DFT results

When Cu3Na2KSb2 (space group R-3m) is calculated with r²SCAN+rVV10, the theoretical energy gap is 0.59 eV.
We ran r²SCAN on Sr3BaSb2O (space group I4mm) and found that its theoretical energy gap is 1.15 eV.
When Pt3CdO6 (space group Cmmm) is calculated with HSE06, the theoretical energy gap is 1.21 eV.
When KScTe2 (space group I4/mcm) is calculated with r²SCAN+rVV10, the theoretical energy gap is 1.54 eV.
When α-USrO4 is calculated with HSE06, the theoretical energy gap is 3.58 eV.
When Hf2NbP2N (space group R3m) is calculated with r²SCAN, the theoretical energy gap is 0.00 eV.
We ran HSE06 on ScBi2O4Cl (space group P4/mmm) and found that its theoretical energy gap is 2.63 eV.
We ran HSE06 on HfLi2Cl6 (space group P-31m) and found that its theoretical energy gap is 5.44 eV.
When AlGeSe (space group R-3m) is calculated with HSE06, the theoretical energy gap is 1.37 eV.
We ran HSE06 on NaBF4 (space group I41/a) and found that its theoretical energy gap is 10.16 eV.